rev-vdW-DF2 predicts that the band of the bend of SiH bonded to three Si (2 modes per cell) at the reacting site before the step N-H* + SiMe3(NMe2) → N-SiMe3* + HNMe2 on Si(100)-(2×1), with one NH2 and one H on each dimer, and every NH2 on the same side of the row (1.2 nm² cell) (remark: not checked against measurements) has an IR band intensity per simulation cell (electric field along the surface normal) of 0.5 km/mol.

rev-vdW-DF2 gives the band of the bend of OH bonded to Si (mixed with the motion of the slab's own bonds; Si-O stretch of OH bonded to Si; 8 modes per cell) on α-cristobalite SiO$_{2}$(101) surface with 4.9 single silanol groups per nm² (1.6 nm² cell) (remark: not checked against measurements) an IR band intensity per simulation cell (electric field along the surface normal) of 840 km/mol.